O<sub>2</sub>P (space group P2<sub>1</sub>/c) by rev-vdW-DF2 => theoretical minimum vertical band gap 4.218 eV